Task: estimate the transition-state theory on r2SCAN+rVV10 result for the reaction O-H* + HfCl4 → O-HfCl3* + HCl at a full inhibitor layer of 3-hexyne (bound by hexyne + H* → C6H11*; 2.8 per nm²) on Cu₂O(100) model of the Cu native oxide, with 5.6 bridging OH sites per nm² (surface cell area 1.43 nm², p = 10 Pa) (remark: not checked against measurements; a higher saddle may lie on the way; an unconfirmed saddle; the rate leaves out the wait in a deeper state, so may be far too fast; with estimated vibrations).
Answer: log10 of the net turnover frequency in s⁻¹ at 250 °C, neglecting competing reactions 4.1